Task: estimate the ωB97X-D3(BJ) result for the transition state of the gas-phase ligand metathesis of Si(CH2CH3)3(CH3) with Zn(C2H5)2 yielding Si(CH2CH3)4 and Zn(C2H5)(CH3) (singlet path).
Answer: magnitude of the imaginary wavenumber 242 1/cm, Si···Zn separation in the additional bonding contact between the reactants 2.48 Å, Mayer bond order of the additional Si–Zn bond between the two reactants 0.27 and Hirshfeld partial charge summed over the first reactant's atoms -0.06 e

Q: What does rev-vdW-DF2//r²SCAN+rVV10 give for the reaction SiH3* → SiH2* + H* (decomposition of an adsorbed fragment; the group's H moves to a surface C atom that is bonded to its site) at the two atoms of one dimer (C-SiH3 and bare C) on otherwise H-saturated diamond(001)-2×1 slab (1.01 nm² cell) (remark: not checked against measurements)?
A: The energy change of the reaction is -0.62 eV.

Task: estimate the PBEsol on HSE06 geometries result for a pair made of a C atom occupying a N lattice site and a C atom occupying a N lattice site (C(N)–C(N)) in zinc-blende boron nitride (charge -1, spin 1/2, about C2v symmetry, nucleus: B with 4 N at 1.55 to 1.57 Å, 3.05 Å from the atom with the most spin, mean of 4 alike).
Answer: isotropic ¹¹B hyperfine coupling constant 0.95 MHz, ¹¹B anisotropic hyperfine constant b (A∥ = a + 2b) 0.72 MHz, nuclear quadrupole coupling constant of ¹¹B -0.14 MHz and Voronoi atomic spin population ρ 0.004 electrons

Q: What does r²SCAN+rVV10 on rescaled r²SCAN geometries give for C trapped at a vacancy of Mo in trimolybdenum silicide (Mo3Si) (space group Pm-3n) (remark: not checked against measurements)?
A: The log10 of the vacancy-to-host-atom ratio at which half of the carbon is trapped at 100 °C is -33.0, the log10 of the vacancy-to-host-atom ratio at which half of the carbon is trapped at 400 °C is -18.6 and the log10 of the vacancy-to-host-atom ratio at which half of the carbon is trapped at 800 °C is -12.0.

Q: What does r²SCAN with half a core hole give for an O atom (of a hydroxyl; neighbours Ga at 1.93 Å (which has 5 O), Zn at 2.08 Å (5 O), Zn at 2.16 Å (5 O); H at 0.973 Å; 0.97 Å from the defect) at interstitial H (charge +1; as a hydroxyl; nearest metals Zn at 2.4 Å, Ga at 2.4 Å, Ga at 2.5 Å, Zn at 2.6 Å and Ga at 2.7 Å) in non-crystalline Ga-Zn oxide of metal composition Ga:Zn = 2:1 (remark: such values missed their lab check; a learned potential made the glass)?
A: The chemical shift of the O K absorption edge onset vs. the same atom with the defect absent is 2.31 eV and the shift in the center of gravity of the O K-edge absorption relative to the same atom without the defect is 1.06 eV.

Q: What does r²SCAN on HSE06 geometries give for a pair made of an Al atom occupying a Ge lattice site and an Al atom occupying a Ge lattice site (Al(Ge)–Al(Ge)) in rutile germanium dioxide (charge -1, spin 1/2, about Cs symmetry)?
A: The total net spin on aluminum atoms is -0.01 electrons, the total net spin on germanium atoms is -0.03 electrons and the total net spin on oxygen atoms is 1.04 electrons.

Q: What does harmonic transition-state theory on rev-vdW-DF2 give for AlHF* → AlH* + F* on Al/Ru-terminated RuAl(110) (remark: this method missed its lab check on barriers)?
A: The log10 of the forward rate coefficient in s⁻¹ at 200 °C is -1.4, the log10 of the forward rate coefficient in s⁻¹ at 300 °C is 1.0, the log10 of the forward rate coefficient in s⁻¹ at 400 °C is 2.8 and the log10 of the reverse rate constant in s⁻¹ at 300 °C, per site at unit coverages is 12.7.

Q: What does rev-vdW-DF2 give for Fe/InP(110) (single adatom, bare surface) (remark: the same calculation in r2SCAN+rVV10 missed its lab check on barriers; the adatom is metastable, as it's lower once it enters or rearranges the surface; it may sink or react before it hops; it lies within the top layers, so is no ordinary adatom; assumes that the spin changes freely along the path; functionals disagree on its spin)?
A: The surface migration energy by the hopping mechanism, easiest direction is 0.496 eV and the surface migration energy by the hopping mechanism, second easiest direction is 1.325 eV.